DFT results

Formula; Space group; Case; Method; Remark; Result
gaseous GeH3(SH); -; name: (sulfanyl)germane; ωB97X-D3(BJ); -; "r(Ge-H) (center to ligand) 1.532 Å; Ge–S interatomic distance 2.216 Å; minimum H-Ge-H angle 110 °; widest H–Ge–H angle 111 °; H-Ge-S bond angle (min.) 105 °; maximum H–Ge–S valence angle 110 °"
cobalt silicide CoSi2; Fm-3m; aluminum impurity atoms dissolved, rich limits set by the pure elements or spontaneous vacancies, ignoring other compounds; RPBE on r2SCAN geometries; "the same calculation in r2SCAN missed its lab check; this route is in doubt"; "activation energy for Si-vacancy-mediated diffusion at equilibrium under Co-rich conditions, referenced to the most stable site 2.94 eV; equilibrium Ea for Si-vacancy-assisted diffusion from the ground-state site, Si-rich 3.56 eV"
the gas-phase reaction In(iBu)3 → InH(iBu)2 + Me2C=CH2; -; -; transition-state theory on PBE0-D3(BJ); not checked against measurements; "log10 of the high-pressure-limit rate constant in s⁻¹ at 200 °C -1.2; log10 of the high-pressure-limit rate constant in s⁻¹ at 300 °C 1.3; log10 of the high-pressure-limit rate constant in s⁻¹ at 400 °C 3.0"
bilayer α-In2Se3 with AcBbA BcCaB stacking (tetrahedral sides facing each other); -; under a vertical pressure of 0.5 GPa, sites lettered from the bottom, anions in capitals; rev-vdW-DF2 with spin-orbit coupling; "not checked against measurements; a layer's own planes slip at some shifts, so it may keep its form only by symmetry"; "VBM at Γ relative to the vacuum level above -6.437 eV; layer 1 character of the valence-band maximum (bottom layer = 1) 1 %; layer 2 character of the valence-band maximum (bottom layer = 1) 99 %; conduction band minimum at Γ relative to the top vacuum level -6.010 eV; CBM weight on layer 1 from the bottom 48 %; CBM weight on layer 2 from the bottom 52 %"
gaseous Al(SH)⁻; -; doublet, anion of: (sulfanyl)aluminium; ωB97X-D3(BJ); more diffuse functions might bind the anion more; "harmonic vibrational frequency of mode 1 of 3 (ascending order) 364 1/cm; harmonic vibrational frequency of mode 2 of 3 (ascending order) 508 1/cm; harmonic vibrational frequency of mode 3 of 3 (ascending order) 2718 1/cm"
gas-phase dissociative electron attachment e⁻ + TeH(OSiMe3) → Te(OSiMe3) + H⁻; -; -; r2SCAN-D4//ωB97X-D3(BJ); not checked against measurements; thermochemical reaction threshold ΔE(0 K) 1.85 eV
gas-phase ion-pair formation e⁻ + Ti(NHMe)(OMe)3 → Ti(NHMe)(OMe)2⁺ + OCH3⁻ + e⁻; -; -; r2SCAN-D4//ωB97X-D3(BJ); not checked against measurements; thermochemical reaction threshold ΔE(0 K) 8.82 eV
gaseous Pt(MeCp)Me2; -; name: dimethyl(methylcyclopentadienyl)platinum; binary-encounter-Bethe (BEB) theory on Hartree-Fock orbitals with an ωB97M-V threshold; "not checked against measurements; Hartree-Fock's electronic state may differ from DFT's"; "peak total electron-impact ionisation cross-section 25.1 Å²; electron impact energy at maximum σ_ion 75 eV"
melt-quenched amorphous InGaZnO4 (quench rate 3 K/ps); -; "In atom (bonded to 5 O; 2.72 Å from the defect) at an O vacancy (charge +2; the missing O was bonded to 1 In, 1 Ga and 1 Zn; nearest metals Zn at 2.2 Å, Ga at 2.5 Å, In at 2.7 Å, Ga at 3.2 Å and In at 3.4 Å)"; r2SCAN; "not checked against measurements; a learned potential made the glass; without the cell's charged background, about 0.2 eV higher per unit of positive charge; with the core hole its sign may differ"; "initial-state chemical shift of the In 1s binding energy from its mean in the defect-free film 0.34 eV; defect-induced initial-state shift in the In 1s binding energy of the same atom 0.39 eV"
(101)-oriented α-cristobalite SiO2 with 4.9 × 10¹⁴ surface Si-CH3 groups/cm²; -; "F atom (in C4F6; bonded to C; F-C 1.37 Å; one of 3 alike) of reacted hexafluorobutadiene (turned into C5H3F6 (with CH3 from the slab, on Si)), coverage 0.61 per nm²"; HSE06 ΔSCF on r2SCAN+rVV10 geometries; "not checked against measurements; other products may be lower"; F 1s core-level shift relative to F bonded to C in gas-phase C4F6 (heavy-atom neighbor at 1.31 Å) -2.79 eV
periodic stack of TiO2 and SiO2 (001) layers sharing one rutile lattice; -; 5 and 1 cation planes in turn, stress-free, space group C2/m, the ideal rutile cell's axes a ≤ b; PBEsol on r2SCAN+rVV10 geometries; not checked against measurements; "site-averaged aa component of the Ti Born effective charge tensor 5.83 e; mean Ti BEC along b 5.83 e; average Born effective charge of Ti along the c axis 7.09 e; site-averaged aa component of the Si Born effective charge tensor 4.68 e; mean Si BEC along b 4.68 e; average Born effective charge of Si along the c axis 5.39 e"
reaction Co(Me-amd)2* → Co(Me-amd)* + Me-amd* on Co/Si-terminated CoSi(100); -; Me-amd: N,N'-dimethylacetamidinate; harmonic transition-state theory on optB88-vdW//rev-vdW-DF2; "the same calculation in rev-vdW-DF2 missed its lab check on barriers; the barrier may be far too high, as the path may not begin at the reactant's lowest pose; DFT didn't follow the whole path"; "log10(kf/s⁻¹) at 200 °C -1.9; log10(kf/s⁻¹) at 300 °C 0.8; log10(kf/s⁻¹) at 400 °C 2.7; log10 of the reverse rate coefficient in s⁻¹ per surface site at 300 °C, for unit coverages of the reacting species -0.8; log₁₀ of the surface reaction probability per collision from the gas phase at 300 °C 0.0"
antipolar o-HfO2 (Pbca) doped with 3.12 cat.% V and with N on 1.56% of the anion sites; -; stress-free, one quasi-random Hf31VO63N cell; r2SCAN+rVV10; -; "ECN(V) 3.6; average bond distance of V to its bonded neighbors 1.858 Å; ECN(Hf) 6.8; average bond distance of Hf to its bonded neighbors 2.133 Å; ECN(O) 3.5; average bond distance of O to its bonded neighbors 2.129 Å"
isolated Sb⁰–I⁰ atom pair; -; lowest electronic state found, relative to the separate atoms; scalar-relativistic ωB97M-V; not checked against measurements; "interaction potential at an internuclear distance of 1.4 Å 64.09 eV; interaction potential at an internuclear distance of 1.5 Å 43.92 eV; interaction potential at an internuclear distance of 1.6 Å 29.77 eV; interaction potential at an internuclear distance of 1.8 Å 12.62 eV; interaction potential at an internuclear distance of 2 Å 4.082 eV; interaction potential at an internuclear distance of 2.2 Å 0.034 eV"
aqueous-phase hydrolysis of the Ga-As linkage by water in the Ga(OH)2(H2O)-AsH2 cluster representing GaAs; -; 2 further explicit waters, in pure water, hydrolysis; PBE0-D3(BJ)/SMD//B3LYP-D4; "this method missed its lab check; the change with temperature is unreliable; the metal has fewer neighbors than in many solids, so may react far more easily than its film; the metal may hold too few waters; ωB97M-V's barriers on metals are below measured ones"; "lg(k/s⁻¹) per bond from Eyring theory in pure H2O at 80 °C 2.4; lg(k/s⁻¹) per bond from Eyring theory in pure H2O at 160 °C 2.5"
rhenium arsenide Re3As7; Im-3m; r2SCAN structure; HSE06; -; mean Fermi velocity vF 2.55 ×10⁵ m/s
amorphous HfO2 with a surface OH density of 6.7 nm⁻²; -; "band of the torsion of OH bonded to Hf (the lower in wavenumber of 2 such; one mode per cell), 1.2 nm² cell"; rev-vdW-DF2; "such values missed their lab check in r2SCAN+rVV10; one small patch, and a learned potential made the glass; less sure, as it couples to atoms that were held"; harmonic frequency 369 1/cm
a-Al2O3 (7.2 OH/nm²); -; "MoO2Cl2 adsorbed on a full inhibitor layer of isopropanol (bound by iPrOH + OH* → C3H7O* + H2O; 3.6 per nm²), 1.11 nm² cell"; r2SCAN+rVV10; "not checked against measurements; one patch of a glass that a learned potential made; the slab has a lower form"; molecular adsorption energy, E(surface + molecule) − E(surface) − E(molecule) -0.57 eV
substitutional P at the Rh site 0.2 Å below the Al/Rh-terminated RhAl(110) surface; -; P relaxes off the site; rev-vdW-DF2; this method missed its lab check on pure metals; "substitution energy E_sub with PH3 gas minus 3/2 H2 as the P reservoir and solid Rh as the Rh reservoir 1.20 eV; segregation energy relative to the equivalent site 4.3 Å below the surface (negative if this site is favored) -1.96 eV"
Cu; Fm-3m; interstitial O paired with Mg substituting for Cu, 108-site supercell, 1.90 Å apart, sharing 4 host neighbours, O beside 5 Cu; r2SCAN; not checked against measurements; pair binding energy (positive when binding is favorable) 0.794 eV
gaseous Mo(allyl)(CO); -; name: (allyl)(carbonyl)molybdenum; binary-encounter-Bethe (BEB) theory on Hartree-Fock orbitals with an ωB97M-V threshold; "not checked against measurements; Hartree-Fock's electronic state may differ from DFT's; a ground state's spin is unsure"; "rate coefficient for ionization by electron impact (Maxwell–Boltzmann distribution, k_BT_e = 2 eV) 1.2e-15 m³/s; rate coefficient for ionization by electron impact (Maxwell–Boltzmann distribution, k_BT_e = 3 eV) 6.2e-15 m³/s; rate coefficient for ionization by electron impact (Maxwell–Boltzmann distribution, k_BT_e = 5 eV) 3e-14 m³/s; rate coefficient for ionization by electron impact (Maxwell–Boltzmann distribution, k_BT_e = 10 eV) 1.3e-13 m³/s"
gas-phase dissociation LaCl2(NEtMe)⁻ → LaCl2 + NEtMe⁻; -; -; ωB97M-V//ωB97X-D3(BJ); not checked against measurements; dissociation energy at 0 K 4.11 eV
gas-phase reaction Si(CH3)3(OH) → Si(CH3)2(O) + CH4; -; -; rev-vdW-DF2//PBE0-D3(BJ); the same calculation in ωB97M-V missed its lab check on main-group barriers; one-step enthalpy of activation, 298 K 230.9 kJ/mol
H–Si(100)(2×1) with one Si–H bond per dimer atom; -; "band of the skeletal bend at N bonded to two C and Hf (mixed with the skeletal bend at Hf bonded to three N and Si; Hf-N stretch of N bonded to two C and Hf; the lower in wavenumber of 2 such; one mode per cell) at the reacting site after the step Si-H* + Hf(NEtMe)4 → Si-Hf(NEtMe)3* + HNEtMe, 1.2 nm² cell"; PBEsol; the product may have lower forms; harmonic frequency 380 1/cm
Si0.5Ge0.5(100)-(2×1), with one H on each dimer atom, then modified (H replaced by Cl: 6.5 per nm²); -; recoil ejection of Cl from the surface, kick along the outward normal to the Cl atom, which has 1 Cl-Ge bond to the surface and is outermost, 1.22 nm² cell at 0 K; r2SCAN; not checked against measurements; energy to remove a neutral Cl atom to infinity without relaxation 3.55 eV
amorphous Si3N4 with 4.3 NH2 and 4.3 NH per nm²; -; bis(2,4-dimethylpentadienyl)ruthenium adsorbed, 1.16 nm² cell, gas at 10 Pa; transition-state theory on rev-vdW-DF2//r2SCAN+rVV10; "not checked against measurements; one patch of a glass that a learned potential made; the slab has a lower form"; common logarithm of the fraction of sites occupied by the intact molecule at equilibrium at 250 °C, disregarding reactions -7.6
entrance-channel complex for gas-phase formation of CH3Si(CH3)2SiH3 from SiH(CH3)3 and SiH2 by insertion; -; singlet; ωB97X-D3(BJ); -; "ΔS with respect to the free reactants at 298 K and 1 bar -133.1 J/(mol K); Σq_Hirshfeld (atoms of reactant 1) 0.18 e"
Mo; Im-3m; Mn impurity on the (110) surface, unreconstructed, with the step along [1-11], on the vicinal (5 4 -1) surface with terraces 11.5 Å wide, one Mn per 8.1 Å of step, with Mn attached to the step as an adatom; PBEsol; -; magnetic moment on the Mn atom 3.5 μ_B
anatase TiO2 with 1 Zn for Ti and 2 Ta for Ti in 8 formula units; -; lowest arrangement found, stress-free, space group Cm, the ideal anatase cell's axes a ≤ b; PBEsol on r2SCAN+rVV10 geometries; this method missed its lab check; "a-axis high-frequency permittivity ε∞ 6.19; electronic dielectric constant ε∞ along b 6.14; c-axis electronic dielectric constant 5.57"
the gas-phase dissociative ionization e⁻ + HiPr-fmd → CH3CHNHCHNCH(CH3)2⁺ + CH3 + 2 e⁻; -; parent molecule: N,N'-diisopropylformamidine; B2GP-PLYP-D3(BJ)//ωB97X-D3(BJ); this method's mean absolute error is over its lab check's limit; thermochemical reaction threshold ΔE(0 K) 9.07 eV
non-crystalline In–Ga–Zn oxide with [In]:[Ga]:[Zn] = 5:1:3; -; O atom (bonded to 1 In, 1 Ga and 2 Zn at 1.90 to 2.24 Å), defect-free, quenched sample 4; r2SCAN; "such values missed their lab check; a learned potential made the glass"; "nuclear quadrupole coupling constant C_Q of ¹⁷O 2.49 MHz; EFG tensor asymmetry 0.82"
dissociation of adsorbed RhCl(PF3) into adsorbed Rh(PF3) and Cl on Rh(111); -; -; RPBE//rev-vdW-DF2; -; reaction barrier measured from the adsorbed reactant 0.42 eV